Simulation summary

- a-SiO₂ (4.1 OH/nm²), band of the Si-O stretch of OH bonded to Si (mixed with the motion of the slab's own bonds; the lower in wavenumber of 2 such; 4 modes per cell) at the reacting site before the step O-H* + O-Ru(C5H5)* → (O)2Ru* + CpH (earlier: RuCp2 binds at O-H and loses Cp as CpH), in-plane cell area of 1.5 nm²: PBEsol (remark: not checked against measurements; one small patch, and a learned potential made the glass) out-of-plane IR intensity per cell 91 km/mol